compound, space group, functional, average volume per atom [Å³/atom]
monoclinic Ti12Sn3O28(CO4), No. 5, r2SCANh, 10.3